Computed values

gas-phase dissociative electron attachment e⁻ + TeH(vinyl) → Te(vinyl) + H⁻ by CCSD(T)//ωB97X-D3(BJ) (remark: not checked against measurements) -> thermochemical threshold at 0 K 1.94 eV
dissociative attachment process e + TaCl2(OH) → Cl⁻ + TaCl(OH) in the gas phase by PBE0-D3(BJ)//ωB97X-D3(BJ) (remark: not checked against measurements; a ground state's spin is unsure) -> thermochemical threshold at 0 K 1.30 eV
RhH(PF3)2⁻ + PF3 channel of dissociative attachment to RhH(PF3)3 in the gas phase by PBE0-D3(BJ)//ωB97X-D3(BJ) (remark: not checked against measurements) -> thermochemical threshold at 0 K 0.03 eV
electron-induced loss of a singly charged oxygen cation from gas-phase GeOI leaving neutral GeI and 2 free electrons by PBE0-D3(BJ)//ωB97X-D3(BJ) (remark: not checked against measurements) -> thermochemical threshold at 0 K 17.89 eV